Within B2GP-PLYP-D3(BJ)//ωB97X-D3(BJ), the gas-phase dissociative ionization e⁻ + GeHMeCl → GeHMe⁺ + Cl + 2 e⁻ (remark: not checked against measurements) is found to have a 0 K thermochemical threshold energy of 11.42 eV. Within transition-state theory on r2SCAN+rVV10, the reaction Si-H* + MoO2Cl2 → Si-Cl* + MoHO2Cl at a full inhibitor layer of butylphosphonic acid (bound by BuPO3H2 + H* → PC4H10O3* + H2; 5.1 per nm²), less one molecule per cell, on Si(100)-(2×1):H with one H per dimer atom (supercell area 1.18 nm², p_gas = 10 Pa) (remark: not checked against measurements; with estimated vibrations) is found to have a −kB d ln k_des/d(1/T) of the gaseous product at 400 °C of 1.23 eV, a log10(ν_des / s⁻¹) of the gaseous product at 400 °C of 16.7 and a decadic logarithm of the rate constant for release of the gaseous product from the surface in s⁻¹ at 400 °C of 7.6. Within PBEsol ΔSCF on HSE06 geometries, a Si atom (bonded to 1 O at 1.63 Å, 2 C at 1.78 to 1.91 Å and 1 N at 1.79 Å; 1.8 Å from the defect's centre; 0.8 Å into the 4H-SiC from the interface) at a C dangling bond (backed by three Si) (charge -1; 0.7 Å into the 4H-SiC from the interface) in a stack of SiO2/4H-SiC(11-20) system with nitrogen incorporation (remark: atoms' shifts narrowly missed their lab check; one small model of the interface; the frozen core made Si's shifts 12% too large in test molecules) is found to have a Si 2p core-level shift relative to the mean binding energy inside defect-free 4H-SiC of -0.19 eV, a silicon 2p chemical shift excluding final-state screening, referred to the average photoemission line inside the defect-free SiC (4H polytype) of -0.58 eV and a Si 2p binding energy shift due to final-state effects, relative to the average inside the 4H-SiC with the defect absent of 0.39 eV. Within TASK on r2SCAN+rVV10 geometries, a shorted capacitor of tetragonal (P4mm) PbTiO3 (001) between SrO-ended SrRuO3(001) electrodes (17 cation planes thick, ending in TiO2, cubic perovskite SrRuO3 strained to fit the film, abrupt single-domain model, with Hf in place of all the outermost cations at its top interface, polarized toward the top interface) (remark: not checked against measurements; sensitive to spin; a band edge is near the Fermi level in r2SCAN+rVV10, so carriers may spill into the film; sensitive to spin in the reference capacitor; carriers spilled into the film in r2SCAN+rVV10, so barriers and fields reflect a pinned band edge, not the interface in the reference capacitor) is found to have a Δ(E_CBM − EF) at the top interface relative to the stoichiometric termination of 0.21 eV.